Sc6Rh5Ge (Immm) by BEEF-vdW (remark: doubtful: it includes the strain energy of another functional's geometry) -> ΔH_f -0.93 eV/atom
InAlI4 (P21/m), neutral I vacancy (site 1 of 6), 24-atom cell, from the pure elements by r²SCAN+rVV10 -> formation energy 2.90 eV
CaC6 (P63/mmc) by HSE06 -> average DOS within approximately ±0.4 eV of the Fermi level 0.166 states/eV per atom
InBiO2 (P63/mmc), (10-10) slab, thickness t = 5.8 Å by PBEsol (remark: doubtful) -> work function φ 3.94 eV
Ti3GaO (Cmcm) by OFR2 -> average DOS within approximately ±0.4 eV of the Fermi level 0.659 states/eV per atom
V2Mn3CoSi2 (R3m), (11-20) surface, 9.9 Å film by PET-OMat-S (machine-learned potential) -> surface formation energy 2.49 J/m^2
Hf2SnS3Se3 (P3m1), indium incorporated on the tin sublattice (In_Sn), on 1 of 4 sublattice sites by PBEsol (remark: doubtful: it includes the strain energy of another functional's geometry) -> substitution energy E_sub 0.34 eV
CBiO3 (R-3m) by LDA -> theoretical bandgap 1.66 eV
NbWMo6 (P4/mmm), neutral molybdenum on the niobium site (Mo_Nb), 32-atom supercell by r2SCAN -> average outward displacement of the defect's nearest neighbors -0.020 Å, largest displacement of a host atom 0.020 Å
cubic Laves phase TaCo2, aluminum incorporated on the cobalt sublattice (Al_Co), on 1 of 16 sublattice sites by r2SCAN -> average DOS within approximately ±0.4 eV of the Fermi level 1.019 states/eV per atom, spin polarisation near the Fermi level 5.05 %, M_tot per cell 23.01 μB, largest local spin magnetic moment μ_spin 1.493 μB
BiLaO3 (R3c) by HSE06+BSE (remark: doubtful) -> exciton binding energy (lowest direct state) 0.413 eV, lowest dipole-allowed exciton energy 4.188 eV, n at 589 nm including e–h interaction 2.392
Rb2CrH5 (P4/mmm), cobalt incorporated on the chromium sublattice (Co_Cr), on 1 of 4 sublattice sites by HSE06 (remark: not the ground state) -> substitution energy E_sub 0.17 eV